Simulation summary

Cd$_{3}$MnS$_{4}$ (space group P-43m) by r2SCAN with spin–orbit coupling -> Mn orbital moment for magnetization along the a axis 0.004 Bohr magnetons, orbital magnetic moment of manganese with spins along the b axis 0.004 Bohr magnetons